Computed values

| crystal | case | theory | remark | log k (base 10, k in s⁻¹) for the surface reaction from the adsorbed state at 250 °C |
|---|---|---|---|---|
| amorphous SiO2 with 4.1×10¹⁴ OH/cm² | reaction O-H* + SiH(NMe2)3 → O-Si(NMe2)3* + H2 (SiH(NMe2)3 = tris(dimethylamino)silane), 1.45 nm² periodic slab, gas held at 10 Pa | transition-state theory on ωB97M-V//r2SCAN+rVV10 | r2SCAN+rVV10 missed its lab check on sticking probabilities; one patch of a glass that a learned potential made; the slab has a lower form; with estimated vibrations | -3.1 |
| amorphous Al2O3 with 7.2×10¹⁴ OH/cm² | reaction O-H* + Hf(NMe2)4 → O-Hf(NMe2)3* + HNMe2 (Hf(NMe2)4 = tetrakis(dimethylamido)hafnium) at a full inhibitor layer of butylphosphonic acid (bound by BuPO3H2 + OH* → PC4H10O3* + H2O; 5.4 per nm²), 1.11 nm² periodic slab, gas held at 10 Pa | transition-state theory on rev-vdW-DF2//r2SCAN+rVV10 | not checked against measurements; from a constrained structure, not a true saddle; one patch of a glass that a learned potential made; the reference layer relaxed to a lower form; the slab has a lower form; with estimated vibrations | -133.4 |